{"compound": "trigonal intermetallic AgZnAl", "space_group": "P3m1", "method": "the RPA on formation and cohesion (on r2SCAN's orbitals)", "RPA atomization energy per atom [eV per atom]": 2.38, "ΔEf^RPA [eV per atom]": -0.02}